Computed values

r2SCAN+rVV10 run on fluorinated monoclinic HfO2(-111) surface (18.3 F/nm²), N atom (bonded to 2 C and Sn; one of 2 alike) of intact adsorbed Sn(NMe2)4, coverage 0.76 × 10¹⁴ cm⁻² (remark: the surface is metastable, as it has a lower form; a bond of the surface opens) finished: min. N-C bond distance = 1.45 Å, maximum N–C bond length = 1.46 Å, N-Sn bond distance = 2.01 Å, height above the topmost non-hydrogen atom of the adsorbate-free surface = 3.9 Å
r2SCAN+rVV10 run on (0001) surface of β-Si3N4 with NH2 and NH coverages of 6.0 and 6.0 nm⁻², N atom (in C8H21N3Ta; bonded to 2 C and Ta) of the adsorbed product of the step N-Ta(NtBu)(NEt2)2* + NH3 → N-Ta(NtBu)(NH2)(NEt2)* + HNEt2 (earlier: Ta(NtBu)(NEt2)3 binds at N-H and loses NEt2 as HNEt2), coverage 0.67 × 10¹⁴ cm⁻² (remark: the product may have lower forms) finished: min. N-C bond distance = 1.45 Å, maximum N–C bond length = 1.46 Å, N-Ta bond distance = 1.98 Å, height above the topmost non-hydrogen atom of the adsorbate-free surface = 2.5 Å
r2SCAN+rVV10 run on ZrO2(-111) (monoclinic, hydroxylated, bridging OH at 4.5 nm⁻²), N atom (in C6H16HfN2; bonded to 2 C and Hf, and to Zr of the surface) of the adsorbed product of the step O-H* + O-Hf(NEtMe)3* → (O)2Hf(NEtMe)2* + HNEtMe (earlier: Hf(NEtMe)4 binds at O-H and loses NEtMe as HNEtMe), coverage 0.75 × 10¹⁴ cm⁻² (remark: the product may have lower forms) finished: min. N-C bond distance = 1.47 Å, maximum N–C bond length = 1.48 Å, N-Hf bond distance = 2.21 Å, interatomic distance of the N-Zr bond (adsorbate to substrate) = 2.42 Å, height above the topmost non-hydrogen atom of the adsorbate-free surface = 1.1 Å
r2SCAN+rVV10 run on OH/H-terminated Si(100)-(2×1) (one of each per dimer, all OH on the same side of the dimer row), N atom (in C6H19AlN3; bonded to 2 C and Al) of reacted Al(NMe2)3 (turned into C6H19AlN3 (with H from the slab, on O)), coverage 0.85 × 10¹⁴ cm⁻² (remark: the surface is metastable, as it has a lower form; other products may be lower) finished: min. N-C bond distance = 1.44 Å, maximum N–C bond length = 1.45 Å, N-Al bond distance = 1.80 Å, height above the topmost non-hydrogen atom of the adsorbate-free surface = 2.3 Å